Calculated properties

Ca2FeCuO4 (C2/m), at 4.5 GPa / DFT-r2SCAN / a-axis length 15.78 Å / cell length b 3.236 Å / unit-cell parameter c 7.659 Å / ρ 4.476 g/cc / mean NN distance 1.992 Å / mean distance d_avg of the 7 nearest atoms from the Ca site 2.446 Å
SnSb (Pmna) / DFT-r2SCAN / a-axis length 5.887 Å / cell length b 24.39 Å / unit-cell parameter c 3.166 Å / ρ 7.029 g/cc / mean NN distance 3.079 Å; vs experimental value: SnSb (B1, Fm-3m): density 6.94 g/cm³
ordered Bi2S1.5Te1.5 (Cm) / r2SCAN+D3(BJ) / a-axis length 7.265 Å / cell length b 4.194 Å / unit-cell parameter c 19.98 Å / ρ 7.226 g/cc / mean NN distance 2.955 Å / interaxial angle β in the conventional cell 96.96 degrees
Ca6Cd2N (Fm-3m), under biaxial strain of -1% in the (111) plane / DFT-r2SCAN / a-axis length 10.05 Å / ρ 3.139 g/cc / mean NN distance 2.647 Å / minimum first-shell distance around Ca 2.393 Å / longest Ca bond length in the first coordination shell 2.393 Å / lattice strain perpendicular to the (111) planes 0.455 %
NbCo4Ti5 (P4/mmm) / DFT-r2SCAN / a-axis length 2.983 Å / unit-cell parameter c 15.95 Å / ρ 6.647 g/cc / mean NN distance 2.615 Å
AgCuZnGeTe4 (I-4), under biaxial strain of +2% in the (001) plane / DFT-r2SCAN / a-axis length 6.251 Å / unit-cell parameter c 11.98 Å / ρ 5.818 g/cc / mean NN distance 2.616 Å / minimum first-shell distance around Cu 2.560 Å / longest Cu bond length in the first coordination shell 2.560 Å
Fe3CoPt4 (C2/m) / DFT-PBEsol / a-axis length 8.329 Å / cell length b 3.787 Å / unit-cell parameter c 7.576 Å / ρ 15.71 g/cc / mean NN distance 2.640 Å / interaxial angle β in the conventional cell 117.1 degrees
Cu2HgSiS4 (I-42m), under 8 GPa pressure / DFT-HSE06 / a-axis length 5.339 Å / unit-cell parameter c 10.03 Å / ρ 5.625 g/cc / mean NN distance 2.188 Å / minimum first-shell distance around Hg 2.498 Å / longest Hg bond length in the first coordination shell 2.498 Å; vs experimental value: Cu2HgSiS4 (orthorhombic, Pmn21) at ambient pressure: density 5.2271 g/cm³ (X-ray density)